Q: What does DFT (r2SCAN) give for Si-III (-0.8% (001) biaxial strain)?
A: The energy relative to the unstrained structure is 1.667 meV per atom and the average of the two in-plane principal stresses (tension taken as positive) is -1.838 GPa.

Task: estimate the DFT (r2SCAN) result for wurtzite MgSe [P6_3mc] (biaxially strained by -4.5% in the (10-10) plane, cell otherwise fixed).
Answer: energy relative to the unstrained structure 39.31 meV per atom and average of the two in-plane principal stresses (tension taken as positive) -5.767 GPa

Task: estimate the r²SCAN+D3(BJ) result for LaFClI [R3m] (-0.75% (0001) biaxial strain).
Answer: energy relative to the unstrained structure 1.273 meV per atom and average of the two in-plane principal stresses (tension taken as positive) -0.990 GPa

Q: What does DFT (PBEsol) give for cadmoselite (CdSe) (-1.5% (11-20) biaxial strain)?
A: The energy relative to the unstrained structure is 2.778 meV per atom and the average of the two in-plane principal stresses (tension taken as positive) is -0.972 GPa.

Task: estimate the DFT (PBEsol) result for GaAlBP3 [P3m1] (+0.75% (0001) biaxial strain).
Answer: energy relative to the unstrained structure 1.201 meV per atom and average of the two in-plane principal stresses (tension taken as positive) 1.490 GPa

Task: estimate the BKS (force field) result for SiO2 [C2221] (+4.5% uniaxial strain along [001], other dimensions held).
Answer: energy relative to the unstrained structure 9.758 meV per atom and σ_uniaxial (tensile > 0) 2.267 GPa

Task: estimate the Tersoff (force field) result for Ge3Si [Pmma] (-1.5% (010) biaxial strain).
Answer: energy relative to the unstrained structure 5.875 meV per atom and average of the two in-plane principal stresses (tension taken as positive) -2.927 GPa

Q: What does DFT (PBEsol) give for Ba2Cu3AgO4 [C2/m] (+2% axial strain in the [010] direction)?
A: The energy relative to the unstrained structure is 1.590 meV per atom and the σ_uniaxial (tensile > 0) is 1.512 GPa.

Q: What does DFT (r2SCAN) give for tetragonal BaO2 (-0.75% axial strain in the [110] direction)?
A: The energy relative to the unstrained structure is 0.497 meV per atom and the σ_uniaxial (tensile > 0) is -1.038 GPa.

Q: What does rev-vdW-DF2 give for ZnHfN2 [P3m1] (uniaxial [0001] strain of +4.5%, laterally clamped)?
A: The energy relative to the unstrained structure is 25.93 meV per atom and the σ_uniaxial (tensile > 0) is 14.95 GPa.

Task: estimate the DFT (r2SCAN) result for zircon-type HfSiO4 (+1% (100) biaxial strain).
Answer: energy relative to the unstrained structure 3.747 meV per atom and average of the two in-plane principal stresses (tension taken as positive) 5.459 GPa

Q: What does DFT (PBEsol) give for w-InN (sheared by +3% between the [1-100] and [0001] axes)?
A: The energy relative to the unstrained structure is 2.043 meV per atom and the shear stress is 1.428 GPa.

Q: What does DFT (r2SCAN) give for chalcopyrite MgGeP2 (+0.8% axial strain in the [001] direction)?
A: The energy relative to the unstrained structure is 0.200 meV per atom and the σ_uniaxial (tensile > 0) is 0.368 GPa.

Q: What does GFN1-xTB (tight binding) give for SnSi6C [P-42m] (+2.4% (001) biaxial strain)?
A: The energy relative to the unstrained structure is 8.889 meV per atom and the average of the two in-plane principal stresses (tension taken as positive) is 3.001 GPa.

Task: estimate the PET-MAD-S 1.6 (machine-learned potential) result for LuAgSSe [R-3m] (-3% (11-20) biaxial strain).
Answer: energy relative to the unstrained structure 7.378 meV per atom and average of the two in-plane principal stresses (tension taken as positive) -1.718 GPa

Q: What does DFT (r2SCAN) give for chalcopyrite CdGeAs2 [I-42d] (+3% axial strain in the [110] direction)?
A: The energy relative to the unstrained structure is 5.194 meV per atom and the σ_uniaxial (tensile > 0) is 2.156 GPa.

Task: estimate the DFT (r2SCAN) result for HgZnTe2 [P-4m2] (-1.5% (001) biaxial strain).
Answer: energy relative to the unstrained structure 2.542 meV per atom and average of the two in-plane principal stresses (tension taken as positive) -0.854 GPa

Q: What does PET-OMat-S (machine-learned potential) give for hexagonal close-packed Ir (+3.6% (11-20) biaxial strain)?
A: The energy relative to the unstrained structure is 65.59 meV per atom and the average of the two in-plane principal stresses (tension taken as positive) is 19.33 GPa.

Task: estimate the DFT (PBEsol) result for Pb2Ti3O8 [C2/m] (+0.5% (010) biaxial strain).
Answer: energy relative to the unstrained structure 0.321 meV per atom and average of the two in-plane principal stresses (tension taken as positive) 0.751 GPa

Task: estimate the MACE-MPA-0 (machine-learned potential) result for tetragonal AgGaS2 (-1.5% (001) biaxial strain).
Answer: energy relative to the unstrained structure 1.740 meV per atom and average of the two in-plane principal stresses (tension taken as positive) -0.851 GPa

Task: estimate the rVV10 result for tetragonal PbO (-0.8% axial strain in the [100] direction).
Answer: energy relative to the unstrained structure 0.014 meV per atom and σ_uniaxial (tensile > 0) -0.028 GPa

Task: estimate the r²SCAN+D3(BJ)-ATM result for Ba4SiGeS4Se4 [Pm] (+0.75% axial strain in the [010] direction).
Answer: energy relative to the unstrained structure 0.292 meV per atom and σ_uniaxial (tensile > 0) 0.427 GPa

Q: What does r²SCAN+rVV10 give for PbNb2O6 [C2/m] (+3% biaxial strain in the (001) plane)?
A: The energy relative to the unstrained structure is 15.50 meV per atom and the average of the two in-plane principal stresses (tension taken as positive) is 5.558 GPa.

Q: What does DFT (PBEsol) give for ZrGeO4 [Cmmm] (-0.75% axial strain in the [100] direction)?
A: The energy relative to the unstrained structure is 0.682 meV per atom and the σ_uniaxial (tensile > 0) is -2.514 GPa.